{"compound": "aqueous-phase Si–H scission by NH2O⁻ in the Si(SiH3)3-H cluster model of Si", "system": "3 additional explicit water molecules, 1 M etchant, associative mechanism", "method": "LC-ωPBE-D3(BJ)/SMD//B3LYP-D4", "remark": "this method missed its lab check", "maximum Gibbs energy rise from the reactants or any minimum to a later transition state at 25 °C [kJ/mol]": 81.4, "log10 of the pseudo-first-order Eyring rate constant per bond in s⁻¹ at 25 °C and 1 mol/L etchant": -1.5}